| Formula | Symmetry | Functional | Energy of formation [eV/atom] |
|---|---|---|---|
| BaZrP2 | R-3m, rhombohedral | vdW-DF-C09 | -1.28 |